a-InGaZnO₄ (cooling rate 270 K/ps), In atom (bonded to 5 O; to 6 O without the defect; 2.54 Å from the defect) at an O vacancy holding one H (charge +1; as H on metal; the missing O was bonded to 2 In and 2 Ga; nearest metals Ga at 1.8 Å, In at 2.1 Å, Ga at 2.3 Å, In at 2.5 Å and In at 3.6 Å) by r2SCAN meta-GGA (remark: not checked against measurements; a learned potential made the glass; without the cell's charged background, about 0.2 eV higher per unit of positive charge; with the core hole its sign may differ) -> In 1s binding energy shift without final-state effects, relative to the In average in the defect-free film 0.62 eV, initial-state ΔBE(In 1s) vs. the same atom without the defect 0.29 eV